Simulation summary

Compound	Case	Functional	Result
[MoO3(H3SiO4)]⁻ dissolved in water	tetrahedral, singlet, ligand bound by 1 O, protonated at O ×3; ligand, in any protonation state: silicate	B3LYP-D4/C-PCM with 12 explicit outer waters	avg. d(Mo–O_ligand) 1.883 angstrom; average Mo–O distance to the oxo ligands 1.738 angstrom; number of solute–H···OH₂ hydrogen bonds to the outer waters 2; number of HOH···solute hydrogen bonds from the outer waters 6
[MoO(O2)2(OH)(H2O)]⁻ dissolved in water	pentagonal bipyramidal, singlet, ligand bound by 4 O; ligand, in any protonation state: peroxide	B3LYP-D4/C-PCM with 12 explicit outer waters	avg. d(Mo–O_ligand) 1.958 angstrom; average Mo–O distance to the oxo ligands 1.683 angstrom; ⟨r(Mo–OOH)⟩ 1.973 angstrom; average Mo–OH₂ bond length 2.537 angstrom; number of solute–H···OH₂ hydrogen bonds to the outer waters 3; number of HOH···solute hydrogen bonds from the outer waters 5
aqueous-phase [MoO2(H3SiO4)(OH)(H2O)2]	octahedral, singlet, ligand bound by 1 O, protonated at O ×3; ligand, in any protonation state: silicate	B3LYP-D4/C-PCM with 12 explicit outer waters	avg. d(Mo–O_ligand) 1.946 angstrom; average Mo–O distance to the oxo ligands 1.717 angstrom; ⟨r(Mo–OOH)⟩ 1.894 angstrom; average Mo–OH₂ bond length 2.335 angstrom; number of solute–H···OH₂ hydrogen bonds to the outer waters 6; number of HOH···solute hydrogen bonds from the outer waters 7